DFT results

We ran r²SCAN+U on cubic perovskite MnCsF3 and found that its pressure coefficient of the band gap dE_g/dP is 22.0 meV/GPa, its calculated band-gap deformation potential dE_g/d ln V is -1.50 eV, its calculated dE_g^dir/d ln V is -1.76 eV, its volume scaling exponent of the magnetic moment is 0.07 and its bulk modulus is 68.1 GPa.
When NiNb2O6 (P42/mnm) is calculated with r²SCAN+U, the pressure coefficient of the band gap dE_g/dP is 16.1 meV/GPa, the calculated band-gap deformation potential dE_g/d ln V is -3.18 eV, the calculated dE_g^dir/d ln V is -4.18 eV, the volume scaling exponent of the magnetic moment is 0.09 and the bulk modulus is 197 GPa.
We ran r2SCAN on NaYSe2O6 (Pna21) and found that its pressure coefficient of the band gap dE_g/dP is -17.0 meV/GPa, its calculated band-gap deformation potential dE_g/d ln V is 0.65 eV, its calculated dE_g^dir/d ln V is 0.68 eV and its bulk modulus is 38.1 GPa.
We ran r2SCAN on VGd3O7 (C2221) and found that its pressure coefficient of the band gap dE_g/dP is -0.3 meV/GPa, its calculated band-gap deformation potential dE_g/d ln V is 0.04 eV, its calculated dE_g^dir/d ln V is -0.81 eV, its volume scaling exponent of the magnetic moment is 0.03 and its bulk modulus is 144 GPa.
We ran r2SCAN on CaNa2P2O7 (P-1) and found that its pressure coefficient of the band gap dE_g/dP is 93.7 meV/GPa, its calculated band-gap deformation potential dE_g/d ln V is -4.61 eV, its calculated dE_g^dir/d ln V is -4.56 eV and its bulk modulus is 49.2 GPa.
We ran r²SCAN+rVV10 on DyCsSiS4 (P212121) (remark: 4f levels left out) and found that its pressure coefficient of the band gap dE_g/dP is -33.4 meV/GPa, its calculated band-gap deformation potential dE_g/d ln V is 0.95 eV, its calculated dE_g^dir/d ln V is 1.00 eV and its bulk modulus is 28.4 GPa.
We ran r²SCAN+rVV10 on Nd2Te3 (Pnma) (remark: 4f levels left out) and found that its pressure coefficient of the band gap dE_g/dP is -54.3 meV/GPa, its calculated band-gap deformation potential dE_g/d ln V is 2.96 eV, its calculated dE_g^dir/d ln V is 2.96 eV and its bulk modulus is 54.5 GPa.
We ran r2SCAN on IrSi3P3 (P21) and found that its pressure coefficient of the band gap dE_g/dP is 7.2 meV/GPa, its calculated band-gap deformation potential dE_g/d ln V is -1.04 eV, its calculated dE_g^dir/d ln V is -1.37 eV and its bulk modulus is 144 GPa.